α-cristobalite SiO2(101) with 4.9 single silanols per nm², reaction O-Si(OH)(OEt)2* + H2O → O-Si(OH)2(OEt)* + EtOH (co-reactant's ligand exchange; following O-H* + Si(OEt)4 → O-Si(OEt)3* + EtOH and then O-Si(OEt)3* + H2O → O-Si(OH)(OEt)2* + EtOH; the grafted Si is bonded to one O of the surface), 1.63 nm² cell by HSE06-D3(BJ)//r2SCAN+rVV10 with a ωB97M-V cluster correction (remark: not checked against measurements) -> reactant adsorption energy (negative if bound) -0.75 eV, energy of reaction ΔEr (reactants and products both separated) 0.31 eV, reaction energy from isolated reactants to adsorbed products (before desorption) -0.66 eV, desorption energy E_des of the gaseous product 0.97 eV